Computed values

Task: estimate the r²SCAN's bands fitted to HSE06's (with spin-orbit coupling) result for AuNa2Sb [Cmcm, #63] (temperature: 600, bands: hse06, doping: 19).
Answer: band gap of the bands used, in HSE06 with spin-orbit coupling, negative for an overlap 0.55 eV

Q: What does r²SCAN's bands fitted to HSE06's (with spin-orbit coupling) give for InSbSe4 [P2/m, #10] (temperature: 900, bands: hse06, doping: 20)?
A: The band gap of the bands used, in HSE06 with spin-orbit coupling, negative for an overlap is 0.11 eV.

Task: estimate the r²SCAN's bands fitted to HSE06's (with spin-orbit coupling) result for Cu2Sr4O7 [P2_1/c, #14] (temperature: 300, bands: hse06, doping: 20).
Answer: band gap of the bands used, in HSE06 with spin-orbit coupling, negative for an overlap 2.21 eV

Task: estimate the r²SCAN's bands fitted to HSE06's (with spin-orbit coupling) result for ZnCd4S5 [Cmc2_1, #36] (temperature: 600, bands: hse06, doping: 21).
Answer: band gap of the bands used, in HSE06 with spin-orbit coupling, negative for an overlap 2.35 eV

Q: What does r²SCAN's bands fitted to HSE06's (with spin-orbit coupling) give for ZnSe [P6222]?
A: The band gap of the bands used, in HSE06 with spin-orbit coupling, negative for an overlap is 1.84 eV.

Q: What does r²SCAN's bands fitted to HSE06's (with spin-orbit coupling) give for MgAl2GeN4 [Pmn21] (temperature: 300, bands: hse06, doping: 19)?
A: The band gap of the bands used, in HSE06 with spin-orbit coupling, negative for an overlap is 4.84 eV.

Q: What does r²SCAN's bands fitted to HSE06's (with spin-orbit coupling) give for PbSb2Te4 [R-3m, #166] (temperature: 900, bands: hse06, doping: 20)?
A: The band gap of the bands used, in HSE06 with spin-orbit coupling, negative for an overlap is 0.06 eV.

Q: What does r²SCAN's bands fitted to HSE06's (with spin-orbit coupling) give for Bi4Te3Se3 [R3m, #160] (temperature: 600, bands: hse06, doping: 20)?
A: The band gap of the bands used, in HSE06 with spin-orbit coupling, negative for an overlap is 0.11 eV.

Task: estimate the r²SCAN's bands fitted to HSE06's (with spin-orbit coupling) result for InZnAgSe3 [Cm, #8] (temperature: 900, bands: hse06, doping: 19).
Answer: band gap of the bands used, in HSE06 with spin-orbit coupling, negative for an overlap 0.90 eV

Q: What does r²SCAN's bands fitted to HSE06's (with spin-orbit coupling) give for GeSi7 [P-43m] (temperature: 600, bands: hse06, doping: 19)?
A: The band gap of the bands used, in HSE06 with spin-orbit coupling, negative for an overlap is 0.93 eV.

Q: What does r²SCAN's bands fitted to HSE06's (with spin-orbit coupling) give for beta-GaS (temperature: 600, bands: hse06, doping: 19)?
A: The band gap of the bands used, in HSE06 with spin-orbit coupling, negative for an overlap is 2.29 eV.

Task: estimate the r²SCAN's bands fitted to HSE06's (with spin-orbit coupling) result for ScAuS2 [R-3m, #166] (temperature: 900, bands: hse06, doping: 19).
Answer: band gap of the bands used, in HSE06 with spin-orbit coupling, negative for an overlap 2.06 eV

Task: estimate the r²SCAN's bands fitted to HSE06's (with spin-orbit coupling) result for Ga2SiTe [I-42d] (temperature: 900, bands: hse06, doping: 19).
Answer: band gap of the bands used, in HSE06 with spin-orbit coupling, negative for an overlap 1.24 eV

Q: What does r²SCAN's bands fitted to HSE06's (with spin-orbit coupling) give for Bi2CaTe4 [R-3m, #166] (temperature: 600, bands: hse06, doping: 21)?
A: The band gap of the bands used, in HSE06 with spin-orbit coupling, negative for an overlap is 0.12 eV.

Q: What does r²SCAN's bands fitted to HSE06's (with spin-orbit coupling) give for HgCu2SiS4 [I-42m, #121] (temperature: 600, bands: hse06, doping: 19)?
A: The band gap of the bands used, in HSE06 with spin-orbit coupling, negative for an overlap is 1.56 eV.

Q: What does r²SCAN's bands fitted to HSE06's (with spin-orbit coupling) give for Al2SiTe [I-42d, #122] (temperature: 900, bands: hse06, doping: 19)?
A: The band gap of the bands used, in HSE06 with spin-orbit coupling, negative for an overlap is 1.39 eV.

Q: What does r²SCAN's bands fitted to HSE06's (with spin-orbit coupling) give for Sn4TeS3 [Pm, #6] (temperature: 600, bands: hse06, doping: 19)?
A: The band gap of the bands used, in HSE06 with spin-orbit coupling, negative for an overlap is 0.67 eV.

Task: estimate the r²SCAN's bands fitted to HSE06's (with spin-orbit coupling) result for InGa2Te3 [C2/m] (temperature: 900, bands: hse06, doping: 19).
Answer: band gap of the bands used, in HSE06 with spin-orbit coupling, negative for an overlap 1.68 eV

Task: estimate the r²SCAN's bands fitted to HSE06's (with spin-orbit coupling) result for Mg4SiS6 [Cc, #9].
Answer: band gap of the bands used, in HSE06 with spin-orbit coupling, negative for an overlap 3.81 eV

Task: estimate the r²SCAN's bands fitted to HSE06's (with spin-orbit coupling) result for CdMg5S6 [C2/m, #12].
Answer: band gap of the bands used, in HSE06 with spin-orbit coupling, negative for an overlap 3.06 eV

Q: What does r²SCAN's bands fitted to HSE06's (with spin-orbit coupling) give for Hf2Ba3O7 [I4/mmm, #139] (temperature: 900, bands: hse06, doping: 19)?
A: The band gap of the bands used, in HSE06 with spin-orbit coupling, negative for an overlap is 5.17 eV.

Task: estimate the r²SCAN's bands fitted to HSE06's (with spin-orbit coupling) result for CdPb3Se4 [R-3m, #166] (temperature: 600, bands: hse06, doping: 19).
Answer: band gap of the bands used, in HSE06 with spin-orbit coupling, negative for an overlap 0.43 eV

Q: What does r²SCAN's bands fitted to HSE06's (with spin-orbit coupling) give for Sc3BiS6 [P2_1/m, #11] (temperature: 900, bands: hse06, doping: 19)?
A: The band gap of the bands used, in HSE06 with spin-orbit coupling, negative for an overlap is 2.00 eV.

Q: What does r²SCAN's bands fitted to HSE06's (with spin-orbit coupling) give for ZrOTe [P4/nmm, #129] (temperature: 900, bands: hse06, doping: 21)?
A: The band gap of the bands used, in HSE06 with spin-orbit coupling, negative for an overlap is 1.03 eV.